Calculated properties

formula & space group & system & method & result \\
\hline
inverse spinel nickel gallate & Imma, No. 74 & - & r2SCAN+U & shear modulus 66 GPa; Young modulus 177 GPa \\
Hg2SeS & Cmmm & - & r²SCAN & magnetic moment 0.0 μB per atom \\
tetragonal In$_4$SnTe$_4$ & I$\bar{4}$, No. 82 & temperature: 600, bands: hse06, carriers: electrons, doping: 19 & AMSET without the carriers' screening of phonons (r2SCAN's bands fitted to HSE06's, with spin-orbit coupling) & relative contribution of polar optical phonons to electron scattering in the pure crystal at 600 K 95 %; electron POP scattering rate at 600 K (undoped crystal) 35.5 per ps; electron conductivity σ$_n$ at 600 K (10¹⁹ electrons/cm³, AMSET) 383 S/cm; AMSET thermopower at n = 10¹⁹ cm⁻³ and T = 600 K -125 uV/K \\
trigonal VBO$_4$ & P3$_1$21, No. 152 & element: V & r2SCAN+U, harmonic & RMS displacement of V along one axis at 298 K (r2SCAN+U) 0.077 angstrom \\
B-niobium pentoxide & - & - & r²SCAN & magnetic moment 0.0 μB per atom \\
cubic TiIrBi & F$\bar{4}$3m, No. 216 & - & r²SCAN & compression modulus 151 GPa \\
WBO3 & R-3c & - & r²SCAN & formation enthalpy -1.9 eV/atom \\
(101) orthorhombic selenium dioxide surface & P2$_1$2$_1$2$_1$, No. 19 & - & r2SCAN+rVV10 & IP 7.6 eV \\